Calculated properties

## In3AlAs4 (P-43m, no. 215)
PBE0 results
remark: doubtful: it includes the strain energy of another functional's geometry
energy of mixing from InAs and AlAs in the F-43m structure: 8.956 meV/atom